Calculated properties

Formula	Functional	Remark	ΔE_elec of reaction [eV]	ΔG at 200 °C with each gas at 1 bar [eV]	ΔG at 300 °C with each gas at 1 bar [eV]	ΔG at 400 °C with each gas at 1 bar [eV]
reaction 4 HfCpCl3(g) + 1/2 H2(g) + 2 SiH4(g) → HfSi2(s) + 3 HfCl4(g) + 17/2 C2H2(g) + 3 CH4(g)	rev-vdW-DF2	this method missed its lab check, putting depositions too far uphill	17.76	11.29	10.01	8.72
the reaction WCl6(g) + 3/2 Si2H6(g) → W(s) + 3 SiCl2(g) + 9/2 H2(g)	RPBE//rev-vdW-DF2	this method missed its lab check, putting depositions too far uphill	0.32	-3.22	-3.89	-4.56